compound	case	method	remark	N binding energy at fixed charge state q = +2 (free-atom reference, positive = bound) [eV]	N binding energy with EF at midgap of a-HfO2 (free-atom reference, positive = bound) [eV]
V_O + N near the interface of a-HfO2 on a-SiO2	2.0 Å into the a-HfO2 from interface 1	hybrid DFT (HSE06)	one site in one model; the defect moves or rebonds away from this site; a lower structure may be missing; not checked against measurements	1.29	5.10